Simulation summary

We ran HSE on neutral In_Al in ordered BaIn3.5Al0.5 in P-4m2 (supercell of 40 atoms) and found that its density of states within about 0.4 eV of the Fermi level is 0.240 states/eV per atom.
When the (100) surface plane of Ca2Pd3 in P4/mbm (thickness t = 3.5 Å) is calculated with GGA-PBEsol, the surface energy is 1.05 J/m².
When SnZnO2 in P-1 is calculated with PET-OMAD-S (machine-learned potential), the volume is 14.9 Å³ per atom.
We ran r²SCAN on Br_S (site 2 of 4) in Y5S7 in C2/m (1 out of 21) and found that its substitution energy is 1.12 eV.
When WIrRh3Ni3 in P-4m2 is calculated with MS-PBEl, the net moment is 0.31 μB per atom.
We ran GGA-PBEsol on the (110) surface plane of Au4Si in I-42m (thickness t = 12.0 Å) and found that its computed band gap is 0.00 eV.
We ran HSE on the (100) surface plane of Cs2SnCl3Br in I4mm (thickness t = 11.0 Å) and found that its mean distance to the nearest neighbour is 2.953 Å, its distance between the film's outermost nuclei is 8.447 Å and its shortest distance between two atoms is 2.574 Å.
When Ni2AgCu3 in P4/mmm is calculated with SevenNet-0 (machine-learned potential), the volume is 12.5 Å³ per atom.
We ran LDA on the (110) surface plane of Co4NiAl5 in P4/mmm (thickness t = 8.0 Å) and found that its density of states within about 0.2 eV of the Fermi level is 0.648 states/eV per atom.
We ran GGA-PBEsol on Cr substituting for Ti in rhombohedral BaTiO3 in R3m (11.1% Cr) (remark: doubtful: the cell's symmetry or starting geometry may have kept it from a lower structure) and found that its computed widest gap near the Fermi level is 1.012 eV and its computed gap between filled and empty levels is 0.000 eV. In experiments on undoped BaTiO3 (perovskite, P4mm), the band gap is 3.3 eV (approximate).
When Hf4Cr3C2N5 in R3m is calculated with HSE, the largest spin moment on one atom is 2.724 μB.
We ran PBEsol+DMFT on Pb2TiNbO6 in Fm-3m and found that its largest lasting moment of a d shell in the paramagnet is 0.162 μB and its largest instantaneous moment of a d shell is 1.435 μB.
We ran PET-MAD-S 1.6+D3(BJ) (machine-learned potential) on Cd4Zn6SeS3Te6 in Cm and found that its bulk modulus is 51 GPa.
We ran vdW-DF2 on neutral V_Ru (next to 12 Mn, 3 Nb and 1 Ru) in NbMn8Ru3 in P3m1 (36-atom cell, μi = μi(pure element)) (remark: doubtful: it includes the strain energy of another functional's geometry) and found that its defect formation energy is 2.18 eV.
We ran GAM on neutral Co_Zr in Zr4Co7Ge6 in Im-3m (34-atom cell, μi = μi(pure element)) (remark: doubtful: it includes the strain energy of another functional's geometry) and found that its defect formation energy is 2.67 eV.
When W_Mo (site 1 of 2) in alpha-nickel(II) molybdate in C2/m (1 out of 4) is calculated with PBEsol+DMFT, the largest lasting moment of a d shell in the paramagnet is 1.848 μB and the largest instantaneous moment of a d shell is 1.896 μB.